Simulation summary

SrCu2Sn2 (space group C2/m, No. 12) was studied in DFT-r2SCAN, where its shear modulus equals 34 GPa and its Young's modulus equals 87 GPa.
MnPt2Se6 (space group P-31m) was studied in DFT-r2SCAN, where its shear modulus equals 16 GPa and its Young's modulus equals 40 GPa.
Ca2SbF (space group Pmmn) was studied in DFT-r2SCAN, where its shear modulus equals 26 GPa and its Young's modulus equals 67 GPa.
Within DFT-r2SCAN, ErNiSi (space group Pnma, No. 62) is found to have a shear modulus of 71 GPa and a Young's modulus of 178 GPa.
Within DFT-r2SCAN, V3Mo2B6 (space group Cmmm) is found to have a shear modulus of 223 GPa and a Young's modulus of 538 GPa.
Within DFT-r2SCAN, CaAgPO4 (space group Cmcm, No. 63) is found to have a shear modulus of 42 GPa and a Young's modulus of 112 GPa.
Within r²SCAN+rVV10, SiPN3 (space group P21, No. 4) is found to have a shear modulus of 116 GPa and a Young's modulus of 274 GPa.
Within DFT-r2SCAN, Fe3ZnB2 (space group C2/m, No. 12) is found to have a shear modulus of 113 GPa and a Young's modulus of 283 GPa.
Within r²SCAN+rVV10, Na2S4O6·2H2O (space group C2, No. 5) is found to have a shear modulus of 11 GPa and a Young's modulus of 29 GPa.
ZnTi3N2 (space group P63/mmc, No. 194) was studied in DFT-r2SCAN, where its shear modulus equals 117 GPa and its Young's modulus equals 287 GPa.
L12 Mn3Ge (space group Pm-3m, No. 221) was studied in DFT-r2SCAN, where its shear modulus equals 67 GPa and its Young's modulus equals 160 GPa.
Mn2Ge (space group P63/mmc, No. 194) was studied in DFT-r2SCAN, where its shear modulus equals 45 GPa and its Young's modulus equals 115 GPa.
Within DFT-r2SCAN, ZrTiC (space group C2/m, No. 12) is found to have a shear modulus of 68 GPa and a Young's modulus of 173 GPa.
fluorite-type platinum dialuminide (space group Fm-3m, No. 225) was studied in DFT-r2SCAN, where its shear modulus equals 45 GPa and its Young's modulus equals 123 GPa.
orthorhombic YVO3 was studied in r²SCAN+U, where its shear modulus equals 94 GPa and its Young's modulus equals 243 GPa.
Within DFT-r2SCAN, cobalt pentlandite (Co9S8) is found to have a shear modulus of 72 GPa and a Young's modulus of 180 GPa.
Rb2LiRuH6 (space group P-3m1, No. 164) was studied in DFT-r2SCAN, where its shear modulus equals 10 GPa and its Young's modulus equals 25 GPa.
Ti3SbN (space group Imma, No. 74) was studied in DFT-r2SCAN, where its shear modulus equals 51 GPa and its Young's modulus equals 139 GPa.
Within r²SCAN+U, monoclinic neodymium dititanate (space group P21, No. 4) is found to have a shear modulus of 80 GPa and a Young's modulus of 206 GPa.
Within r²SCAN+rVV10, Ag3SbTe3 (space group R-3, No. 148) is found to have a shear modulus of 18 GPa and a Young's modulus of 47 GPa.
Cu2BeGeSe4 (space group I-4) was studied in DFT-r2SCAN, where its shear modulus equals 37 GPa and its Young's modulus equals 94 GPa.
Within DFT-r2SCAN, B20 TcSi is found to have a shear modulus of 108 GPa and a Young's modulus of 282 GPa.
Within DFT-r2SCAN, FeCo3Ge (space group R-3m) is found to have a shear modulus of 97 GPa and a Young's modulus of 252 GPa.
ordered Ba0.5Sr1.5YOsO6 (space group Pn-3, No. 201) was studied in DFT-r2SCAN, where its shear modulus equals 69 GPa and its Young's modulus equals 179 GPa.
KWSbO6 (space group Ima2) was studied in DFT-r2SCAN, where its shear modulus equals 66 GPa and its Young's modulus equals 162 GPa.
Within DFT-r2SCAN, ordered K0.5Li0.5F (space group C2/c, No. 15) is found to have a shear modulus of 16 GPa and a Young's modulus of 42 GPa.
Within DFT-r2SCAN, CaRh5P3 (space group Cmcm, No. 63) is found to have a shear modulus of 56 GPa and a Young's modulus of 151 GPa.
Within DFT-r2SCAN, Pu3Al (space group Pm-3m, No. 221) is found to have a shear modulus of 40 GPa and a Young's modulus of 97 GPa.
Within r²SCAN+rVV10, Zr3Te2 (space group I4/mmm, No. 139) is found to have a shear modulus of 38 GPa and a Young's modulus of 92 GPa.
Within DFT-r2SCAN, Ti5NbC3 (space group C2/m, No. 12) is found to have a shear modulus of 83 GPa and a Young's modulus of 214 GPa.
Within DFT-r2SCAN, SrBiO3 (space group P21/c, No. 14) is found to have a shear modulus of 56 GPa and a Young's modulus of 145 GPa.
ordered CaW0.5Mo0.5O4 (space group I-4, No. 82) was studied in DFT-r2SCAN, where its shear modulus equals 40 GPa and its Young's modulus equals 103 GPa.